Calculated properties

rev-vdW-DF2 run on SiH3SiH on Ni/Si-terminated NiSi(111) (remark: some starts fell apart, so it may be short-lived) finished: q_Bader(ads) = 0.05 e, ΔΦ upon adsorption (1 adsorbate per 1.16 nm²) = -0.12 eV, wavenumber of the stiffest harmonic adsorbate mode = 2149 1/cm
r2SCAN with HSE06 band edges + a hydrogenic model with r2SCAN's band mass run on InN, W_i, μ_W − μ_W(elemental) = -1.09 eV (remark: an unsure finite-size correction; a lower state may be missing; not checked against measurements) finished: formation energy E_f of the defect with charge +3 for a Fermi level at the top of the valence band = 1.59 eV, formation energy E_f of the defect with charge +2 for a Fermi level at the top of the valence band = 2.22 eV, formation energy E_f of the defect with charge +1 for a Fermi level at the top of the valence band = 2.88 eV, formation energy E_f of the defect with charge 0 for a Fermi level at the top of the valence band = 3.55 eV
DFT-PBEsol run on cubic Cu [Fm-3m], solute element Mo at the (100)-oriented free surface, stepped (9 -1 1) surface without reconstruction, 11.4 Å terraces, step edges parallel to [011] and decorated with Mo adatoms 7.6 Å apart finished: Mo magnetic moment = 2.8 μB
ωB97M-V//ωB97X-D3(BJ) run on the gas-phase dissociation Co2(CO)8 → Co(CO)4 + Co(CO)4 (remark: not checked against measurements; the double hybrid and the other functionals disagree) finished: bond dissociation energy at 0 K = 0.58 eV
DFT (r2SCAN) run on B at the coincidence interface of Rh(111) with N-terminated TiN(111), most stable interstitial site, one solute atom per 1.00 nm², matched at 16:13 surface cells, rotated by 13.9°, TiN strained by -0.4% and -0.4% (remark: not checked against measurements; an idealized interface, with no sites tried inside the TiN) finished: segregation energy with respect to the interstitial solute in bulk Rh (negative if bound) = -0.16 eV
DFT (r2SCAN) run on Mo/S/Mo sandwich with bcc (110) leads and an S coverage of 3.6 atoms/nm², stacking from bottom to top, close-packed rows parallel (remark: an idealized interface) finished: Bader net charge per nm² of interface, S = -3.8 e/nm²
ωB97M-V//ωB97X-D3(BJ) run on gaseous W(OMe)3, name: trimethoxotungsten finished: electronic spin-state splitting E_quartet − E_doublet = 0.22 eV
RPBE run on cubic MgCu2 [Fd-3m] (remark: not checked against measurements) finished: areal ballistic conductance for transport normal to the (001) plane = 0.867 ×10¹⁵ S/m², areal ballistic conductance for transport normal to the (110) plane = 0.898 ×10¹⁵ S/m², areal ballistic conductance for transport normal to the (111) plane = 0.847 ×10¹⁵ S/m², orientation-averaged ballistic conductance per unit area = 0.879 ×10¹⁵ S/m²
HISS run on V_O with 2 Y replacing 2 adjacent Hf near the a-HfO2/a-In2O3 interface, z = 0.0 Å into amorphous HfO2, with z = 0 at interface 1 (remark: one site in one model; shallow levels aren't counted) finished: only stable charge state within the gap of amorphous In2O3 = 0.00 e
CCSD(T)//PBE0-D3(BJ) run on the gas-phase reaction RuCp(allyl)(CO) + H2 → RuCpH(CO) + propene (remark: not checked against measurements) finished: reaction enthalpy change, ΔH_rxn (298 K) = 143.6 kJ mol⁻¹
ωB97M-V//r2SCAN+rVV10 run on clean amorphous HfO2 surface, etch step NF3(g) → 2 F (each on 1 Hf) + NF (on 1 O) (NF3 breaking its N-F bond), 1.19 nm² supercell (remark: not checked against measurements; one patch of a glass that a learned potential made) finished: Ea from the adsorbed state = 0.33 eV, transition-state energy relative to the separated reactants = -0.25 eV, reverse barrier = 4.79 eV, highest overall barrier between any state and a later state on the energy profile = 0.33 eV
PBEsol on rescaled r2SCAN geometries run on orthorhombic Ni2Si [Pnma], free-standing (010) slab, 0.18 nm thick,, 1 monolayer (remark: not checked against measurements) finished: energy ΔE above the bulk crystalline phase (T = 0 K) = 1.572 eV per atom, (E − E_bulk)/A at 0 K (A the nominal surface area) = 2.19 J m⁻²
scalar-relativistic r2SCAN run on an isolated pair of neutral C and Sb atoms, lowest electronic state found, the interaction energy over the bare nuclei's repulsion (remark: not checked against measurements) finished: ratio of the interatomic potential to the unscreened nuclear Coulomb repulsion at 1.8 Å = -0.00139
rev-vdW-DF2//r2SCAN+rVV10 run on HBr/a-InGaZnO4 (coverage 6.0 nm⁻², clean starting surface), 1.16 nm² supercell (remark: a rebuilt layer, which a real surface needn't reach; one patch of a glass that a learned potential made) finished: ΔV_vac relative to the unmodified surface, referenced to the bulk-like potential in the slab interior = 0.55 eV
ωB97M-V//ωB97X-D3(BJ) run on gaseous S2F2, name: disulfur difluoride finished: S 3p character of the excess-electron orbital in the relaxed anion = 79 %, F 2p character of the excess-electron orbital in the relaxed anion = 17 %, root-mean-square radius of the excess electron's orbital at the optimized anion geometry = 1.8 Å
transition-state theory on ωB97M(2)//PBE0-D3(BJ) run on the gas-phase reaction WF6 + NH3 → WF5(NH2) + HF (remark: not checked against measurements; the barrier from the reactants' complex may be much higher) finished: log10 of the reaction frequency per molecule (s⁻¹) in 100 Pa of co-reactant at 200 °C = -7.5, log10 of the reaction frequency per molecule (s⁻¹) in 100 Pa of co-reactant at 300 °C = -5.7, log10 of the reaction frequency per molecule (s⁻¹) in 100 Pa of co-reactant at 400 °C = -4.4
r2SCAN + Boltzmann transport with a constant relaxation time run on Ti5Al2C3 MAX phase, r2SCAN-optimized geometry (remark: this method missed its lab check on Hall coefficients for a constant mean free path; so anisotropic that a polycrystal's value can lie far from the mean) finished: ordinary Hall coefficient for B ∥ a and ωcτ ≪ 1 at 295 K (RH < 0 for electrons) = -5.00 ×10⁻¹⁰ m³/C, ordinary Hall coefficient R0 in the low-field limit (T = 295 K, H ∥ c, negative for electrons) = 1.88 ×10⁻¹⁰ m³/C, low-field ordinary Hall constant at 295 K, averaged over field directions (positive if hole-like) = -2.70 ×10⁻¹⁰ m³/C
r2SCAN-D4//ωB97X-D3(BJ) run on gas-phase dissociative electron attachment e⁻ + InH2(tBu) → InH2⁻ + tBu (remark: not checked against measurements) finished: 0 K thermochemical limit for the reaction = 0.57 eV
HSE06 on r2SCAN geometries run on a-InGaZnO (In:Ga:Zn = 5:1:3), O atom (bonded to 2 In and 2 Zn; 3.10 Å from the defect) (the lower in coupling of 2 such) at an O vacancy (charge 0; the missing O was bonded to 3 In and 1 Zn; nearest metals Zn at 1.6 Å, In at 2.0 Å, In at 2.2 Å, In at 2.4 Å and In at 3.6 Å) (remark: such values missed their lab check; a learned potential made the glass; it may ionize in a larger cell) finished: C_Q(¹⁷O) = -3.63 MHz
rev-vdW-DF2 run on substitutional Al at a top-layer Si site of the Si-terminated CoSi2(111) surface finished: vertical offset of Al above the highest atoms of the clean substrate = 0.16 Å, off-site displacement of Al = 0.16 Å, nearest Al–Co separation = 2.38 Å, nearest Al–Si separation = 2.70 Å, Bader charge of the aluminum atom = 1.39 e, maximal displacement magnitude among host atoms = 0.05 Å
DFT (r2SCAN) run on Pd2Si [P-62m], H trapped at a vacancy of Pd, the lowest of the inequivalent Pd sites (remark: not checked against measurements) finished: log₁₀ cv for 50% H trapping at 100 °C (cv in vacancies per host atom) = -4.6, log₁₀ cv for 50% H trapping at 400 °C (cv in vacancies per host atom) = -2.3, log₁₀ cv for 50% H trapping at 800 °C (cv in vacancies per host atom) = -1.2
r2SCAN with HSE06 band edges run on CuAu-ordered Ga0.5Al0.5As [P-4m2], F_i, ordered alloy, chemical potentials referenced to the elemental phases (remark: a lower state may be missing; not checked against measurements) finished: defect formation energy at mid-gap = -3.01 eV, stable charge state q at midgap EF = -1 e
RPBE//rev-vdW-DF2 run on the reaction 3 Ir(Me-amd)(CO)2(g) + 5/3 Si3H8(g) → Ir3Si5(s) + 3 CH3CHNCH3(g) + 3 HCN(g) + 6 CO(g) + 49/6 H2(g), Me-amd: N,N'-dimethylacetamidinate (remark: this method missed its lab check, putting depositions too far uphill) finished: reaction energy from total electronic energies = 3.10 eV, ΔG at 200 °C with each gas at 1 bar = -7.39 eV, ΔG at 300 °C with each gas at 1 bar = -9.28 eV, ΔG at 400 °C with each gas at 1 bar = -11.18 eV
r2SCAN-D4//ωB97X-D3(BJ) run on the gas-phase dissociative electron attachment e⁻ + AlMe(SH) → Al(SH) + CH3⁻ (remark: not checked against measurements) finished: 0 K thermochemical limit for the reaction = 1.98 eV